1. edgarbaileyite (Hg6Si2O7): GGA-PBE hole effective mass (harmonic mean over directions) 0.674 m_e
2. Pb4Sn2Ta2O13 (Imm2): GGA-PBEsol hole effective mass (harmonic mean over directions) 1.236 m_e
3. ordered W0.25Mo0.75S1.5Se0.5 (Pm), +1% strain along [010], no Poisson relaxation: PBE+D3(BJ) hole effective mass (harmonic mean over directions) 0.739 m_e, strain energy Es 1.069 meV/atom, uniaxial stress (+ tensile, − compressive) 2.144 GPa
4. K2GaBO4 (F-43m): r²SCAN+SOC (remark: doubtful) hole effective mass (harmonic mean over directions) 2.083 m_e
5. ordered Sn0.75Si0.25O2 (R-3), [11-20] axis strained uniaxially by +3%: DFT-LDA (remark: doubtful) hole effective mass (harmonic mean over directions) 2.084 m_e
6. BeZn3Hg3S7 (R3m): GGA-PBE hole effective mass (harmonic mean over directions) 0.289 m_e
7. CdS (P3m1), -3% biaxial strain in the (0001) plane: r2SCAN meta-GGA hole effective mass (harmonic mean over directions) 0.389 m_e, strain energy Es 14.99 meV/atom, average in-plane stress (tensile positive) -3.005 GPa [observed: unstrained CdS (wurtzite, P63mc): hole mass 0.8 m_e]
8. ordered Sc0.6In0.2Al0.2N (Cm), in the Sc3GaAlN5 lattice: GGA-PBEsol hole effective mass (harmonic mean over directions) 0.615 m_e
9. ordered Ge0.25Sn0.75O (P4mm), in the CdSn3O4 lattice: r2SCAN meta-GGA hole effective mass (harmonic mean over directions) 1.635 m_e
10. AlPN2 (R3m): GGA-PBEsol (remark: doubtful: the gap is so narrow that the bands may be inverted) hole effective mass (harmonic mean over directions) 0.440 m_e
11. Cu2GaAlO4 (P-3m1), -3% biaxial strain in the (0001) plane, other dimensions held: r2SCAN meta-GGA (remark: doubtful) hole effective mass (harmonic mean over directions) 2.045 m_e
12. Cd3HgZn2S6 (Cm): r2SCAN meta-GGA hole effective mass (harmonic mean over directions) 0.400 m_e
13. Sc2SeTe2, two-dimensional crystal, uniaxial strain of -2.4% in the sheet plane, transverse to the shortest primitive vector: GGA-PBE hole effective mass (harmonic mean over directions) 0.179 m_e, strain energy Es 3.968 meV/atom, in-plane uniaxial stress (+ tensile, − compressive) -1.693 N/m
14. ScInSiGeO7 (P1), +2.4% biaxial strain in the (001) plane: GGA-PBEsol (remark: doubtful) hole effective mass (harmonic mean over directions) 2.175 m_e
15. Li2PNbS6 (R3), [1-100] axis strained uniaxially by +2%: optB88-vdW (remark: doubtful) hole effective mass (harmonic mean over directions) 1.305 m_e
16. ordered Mg0.25Cd0.25Zn0.5O (P3m1), P3m1 configuration, 30% heteroatomic pairs: GGA-PBEsol (remark: doubtful: the gap is so narrow that the bands may be inverted) hole effective mass (harmonic mean over directions) 0.562 m_e